Calculated properties

We ran hybrid DFT (HSE06) on LiAgO₂ (P2₁/m) and found that its computed least direct gap is 2.45 eV.
We ran hybrid DFT (HSE06) on LiPrO2 (P4/mmm) (remark: 4f levels left out) and found that its computed least direct gap is 2.24 eV.
We ran hybrid DFT (HSE06) on two-layer pseudowollastonite (CaSiO3) (C2/c) and found that its computed least direct gap is 6.58 eV.
We ran DFT (r2SCAN) on NaFeGaF₆ (P4₂nm) and found that its computed least direct gap is 1.32 eV.
We ran r²SCANh on anti-Ruddlesden-Popper Ca₄P₂O and found that its computed least direct gap is 2.39 eV, its density is 2.62 g/cm³ and its energy above competing phases is -35 meV/atom.
We ran hybrid DFT (HSE06) on CsCuZn₂Se₃ (P222₁) and found that its computed least direct gap is 2.76 eV, its density is 5.13 g/cm³ and its energy above competing phases is 56 meV/atom.
We ran hybrid DFT (HSE06) on NaVWO₆ (P-1) and found that its computed least direct gap is 4.47 eV.
When ZnSn₂Cl₆ (P2/c) is calculated with hybrid DFT (HSE06), the computed least direct gap is 4.17 eV.